In on Ge's site next to S on Ge's site in diamond-cubic Ge in Fd-3m (at the measured lattice, charge 0, spin 1/2, about C3v symmetry, nucleus: Ge with 4 Ge at 2.45 Å, 6.1 Å from the atom with the most spin, mean of 6 alike) was studied in DD-PBE0 on HSE06 geometries (remark: the cell is far too small for this state; sensitive to the k-mesh), where its integrated spin magnetization in the atom's Voronoi volume equals 0.013 electrons. Ag on Zn's site next to N on O's site in wurtzite ZnO in P63mc (charge +2, spin 1, about Cs symmetry, nucleus: O with 4 Zn at 1.91 to 2.06 Å, 4.68 Å from the atom with the most spin) was studied in r2SCAN on HSE06 geometries, where its integrated spin magnetization in the atom's Voronoi volume equals -0.009 electrons. The complex formed by substitutional O on the As site and substitutional Se on the As site in GaAs (charge +1, spin 1/2, about Cs symmetry, nucleus: Se with 4 Ga at 2.54 to 2.58 Å, part of the defect, 2.58 Å from the atom with the most spin) was studied in HSE (remark: this charge is never the stable one), where its integrated spin magnetization in the atom's Voronoi volume equals 0.054 electrons, its s-orbital spin population in the atom's PAW sphere equals 0.004 electrons, its p contribution to the site's PAW-sphere spin magnetisation equals 0.024 electrons and its integrated d spin density inside the atomic PAW sphere equals 0.003 electrons. The complex formed by substitutional F on the O site and substitutional Hf on the Zr site in monoclinic ZrO$_{2}$ in #14 (charge 0, spin 1/2, on the O site with 3 Zr at a mean 2.09 Å, about C1 symmetry, nucleus: Zr with 7 O at 2.09 to 2.28 Å, 3.37 Å from the atom with the most spin) was studied in HSE, where its integrated spin magnetization in the atom's Voronoi volume equals 0.115 electrons, its s-orbital spin population in the atom's PAW sphere equals 0.008 electrons and its integrated d spin density inside the atomic PAW sphere equals 0.081 electrons. Within DD-PBE0 on HSE06 geometries, the complex formed by substitutional C on the N site and substitutional Hf on the Al site in AlN (charge -1, spin 1/2, about Cs symmetry, nucleus: Hf with 1 C at 2.05 Å and 3 N at 2.06 to 2.14 Å, part of the defect and with the most spin) is found to have an integrated spin magnetization in the atom's Voronoi volume of 0.275 electrons. Within HSE, the complex formed by substitutional Lu on the Hf site and substitutional Ti on the Hf site in monoclinic HfO$_{2}$ (charge +2, spin 3/2, about C1 symmetry, nucleus: Hf with 7 O at 2.03 to 2.29 Å, 2.29 Å from the atom with the most spin) is found to have an integrated spin magnetization in the atom's Voronoi volume of -0.021 electrons, a s-orbital spin population in the atom's PAW sphere of -0.001 electrons, a p contribution to the site's PAW-sphere spin magnetisation of -0.002 electrons and an integrated d spin density inside the atomic PAW sphere of -0.021 electrons. Within DD-PBE0 on HSE06 geometries, substitutional Ca on the Si site in 4H-SiC in #186 (4H polytype, charge -1, spin 1/2, on the quasi-cubic site of Si, about Cs symmetry, nucleus: Si with 4 C at 1.87 to 1.89 Å, 3.21 Å from the atom with the most spin) is found to have an integrated spin magnetization in the atom's Voronoi volume of 0.001 electrons. Within HSE, substitutional Re on the Ti site in tetragonal TiSrO$_{3}$ (charge +2, spin 1/2, about C1 symmetry, nucleus: Ti with 6 O at 1.89 to 2.01 Å, 3.95 Å from the atom with the most spin) (remark: some of the distortion may be the host's own) is found to have an integrated spin magnetization in the atom's Voronoi volume of 0.010 electrons and an integrated d spin density inside the atomic PAW sphere of 0.010 electrons. The complex formed by substitutional Cd on the Ga site and substitutional P on the N site in GaN (charge 0, spin 1/2, about Cs symmetry, nucleus: Cd with 3 N at 2.12 to 2.13 Å and 1 P at 2.42 Å, part of the defect, 2.42 Å from the atom with the most spin) was studied in HSE, where its integrated spin magnetization in the atom's Voronoi volume equals 0.094 electrons, its s-orbital spin population in the atom's PAW sphere equals -0.010 electrons, its p contribution to the site's PAW-sphere spin magnetisation equals 0.049 electrons, its integrated d spin density inside the atomic PAW sphere equals 0.046 electrons and its f component of the site's PAW-sphere spin magnetisation equals 0.005 electrons. Within HSE, the complex formed by substitutional Sn and a Co interstitial defect in Si (charge +1, spin 1, about C2v symmetry, nucleus: Si with 4 Si at 2.35 to 2.39 Å and 1 Co at 2.76 Å, 2.76 Å from the atom with the most spin, mean of 4 alike) is found to have an integrated spin magnetization in the atom's Voronoi volume of -0.006 electrons, a s-orbital spin population in the atom's PAW sphere of 0.002 electrons, a p contribution to the site's PAW-sphere spin magnetisation of -0.005 electrons and an integrated d spin density inside the atomic PAW sphere of 0.002 electrons. Within HSE, substitutional Tc on the Ge site in rutile GeO$_{2}$ (charge 0, spin 3/2, about D2h symmetry, nucleus: Tc with 6 O at 1.97 to 1.98 Å, part of the defect and with the most spin) is found to have an integrated spin magnetization in the atom's Voronoi volume of 2.379 electrons, a s-orbital spin population in the atom's PAW sphere of 0.011 electrons, a p contribution to the site's PAW-sphere spin magnetisation of 0.008 electrons, an integrated d spin density inside the atomic PAW sphere of 2.287 electrons and a f component of the site's PAW-sphere spin magnetisation of 0.002 electrons. Within r2SCAN on HSE06 geometries, the complex formed by substitutional F on the O site and substitutional Sr on the Hf site in ZrHfO$_{4}$ in #7 (polar orthorhombic phase, Hf and Zr in alternate (001) planes, charge 0, spin 1/2, on the O site with 2 Hf and 1 Zr at a mean 2.11 Å, about C1 symmetry, nucleus: Hf with 7 O at 2.09 to 2.19 Å, 2.12 Å from the atom with the most spin) (remark: this charge is never the stable one; the defect's images may have set the spin's place) is found to have an integrated spin magnetization in the atom's Voronoi volume of -0.007 electrons. Within r2SCAN on HSE06 geometries, N on O's site next to a vacancy of Y in cubic Y2O3 in Ia-3 (charge -1, spin 1/2, on the Y site with 6 O at a mean 2.28 Å, about C1 symmetry, nucleus: Y with 5 O at 2.25 to 2.30 Å and 1 N at 2.41 Å, 2.41 Å from the atom with the most spin) (remark: this charge is never the stable one) is found to have an integrated spin magnetization in the atom's Voronoi volume of 0.004 electrons. Within DD-PBE0 on HSE06 geometries, the complex formed by substitutional C on the N site and antisite Si on the N sublattice in beta-Si$_{3}$N$_{4}$ (charge +1, spin 1/2, on the N site with 3 Si at a mean 1.73 Å and the N site with 3 Si at a mean 1.73 Å, about C1 symmetry, nucleus: Si with 3 N at 1.71 to 1.72 Å and 1 Si at 2.21 Å, 2.21 Å from the atom with the most spin) (remark: this charge is never the stable one) is found to have an integrated spin magnetization in the atom's Voronoi volume of 0.031 electrons. Within r2SCAN on HSE06 geometries, Al on Ti's site next to Mg on Ti's site in rutile TiO2 in P42/mnm (charge 0, spin 1/2, about C1 symmetry, nucleus: O with 1 O at 1.33 Å, 1 Al at 1.94 Å, 1 Mg at 2.29 Å and 1 Ti at 2.63 Å, 1.33 Å from the atom with the most spin) (remark: a lower, rearranged state exists) is found to have an integrated spin magnetization in the atom's Voronoi volume of 0.402 electrons. Within PBEsol on HSE06 geometries, substitutional Cu on the Hf site in tetragonal HfSiO$_{4}$ in #141 (charge -2, spin 1/2, about C2v symmetry, nucleus: Hf with 8 O at 2.01 to 2.30 Å, 3.57 Å from the atom with the most spin, mean of 2 alike) is found to have an integrated spin magnetization in the atom's Voronoi volume of 0.000 electrons. Within PBEsol on HSE06 geometries, substitutional Sc on the Sn site in rutile SnO$_{2}$ in #136 (charge +1, spin 1, about C2v symmetry, nucleus: Sc with 6 O at 2.01 to 2.27 Å, part of the defect, 2.27 Å from the atom with the most spin) (remark: not a gapped ground state in this method) is found to have an integrated spin magnetization in the atom's Voronoi volume of -0.017 electrons. Within PBEsol on HSE06 geometries, the complex formed by substitutional Al on the B site and substitutional Si on the B site in h-BN (at the measured lattice, charge 0, spin 1/2, about C1 symmetry, nucleus: Si with 3 N at 1.68 to 1.71 Å, part of the defect and with the most spin) is found to have an integrated spin magnetization in the atom's Voronoi volume of 0.550 electrons. C on O's site next to Fe on Ga's site in β-Ga2O3 in C2/m (charge +3, spin 2, on the Ga site with 6 O at a mean 2.00 Å and the O site with 3 Ga at a mean 1.87 Å, about Cs symmetry, nucleus: C with 3 O at 1.29 Å and 1 Fe at 2.49 Å, part of the defect, 2.49 Å from the atom with the most spin) was studied in r2SCAN on HSE06 geometries, where its integrated spin magnetization in the atom's Voronoi volume equals -0.005 electrons. Within r2SCAN on HSE06 geometries, Y on Al's site next to Zr on Al's site in α-Al2O3 in R-3c (charge 0, spin 1/2, about C3 symmetry, nucleus: O with 3 Al at 1.83 to 1.98 Å and 1 Zr at 2.05 Å, 2.05 Å from the atom with the most spin, mean of 3 alike) is found to have an integrated spin magnetization in the atom's Voronoi volume of 0.030 electrons. Within HSE, substitutional Sc on the Si site in sinoite (Si$_{2}$N$_{2}$O) (charge 0, spin 1/2, about C1 symmetry, nucleus: Sc with 1 O at 1.87 Å and 4 N at 1.98 to 2.86 Å, part of the defect, 2.19 Å from the atom with the most spin) is found to have an integrated spin magnetization in the atom's Voronoi volume of -0.008 electrons, a s-orbital spin population in the atom's PAW sphere of -0.002 electrons, a p contribution to the site's PAW-sphere spin magnetisation of -0.002 electrons and an integrated d spin density inside the atomic PAW sphere of -0.009 electrons. The complex formed by substitutional La on the Zr site and substitutional N on the O site in zircon-type ZrSiO$_{4}$ (charge 0, spin 1, about Cs symmetry, nucleus: La with 7 O at 2.30 to 2.47 Å and 1 N at 2.67 Å, part of the defect, 2.67 Å from the atom with the most spin) was studied in r2SCAN on HSE06 geometries (remark: the ground state is unsure), where its integrated spin magnetization in the atom's Voronoi volume equals 0.024 electrons. N on O's site next to a vacancy of La in hexagonal La2O3 in P-3m1 (charge -3, spin 1/2, on the O site with 6 La at a mean 2.73 Å, about C1 symmetry, nucleus: O with 3 La at 2.28 to 2.31 Å, 3.44 Å from the atom with the most spin, mean of 2 alike) was studied in r2SCAN on HSE06 geometries, where its integrated spin magnetization in the atom's Voronoi volume equals 0.012 electrons. Within DD-PBE0 on HSE06 geometries, a Co interstitial defect in zinc blende SiGe (an ordered alloy, charge 0, spin 3/2, about Td symmetry, nucleus: Ge with 4 Si at 2.40 Å, 4.81 Å from the atom with the most spin, mean of 4 alike) is found to have an integrated spin magnetization in the atom's Voronoi volume of 0.001 electrons.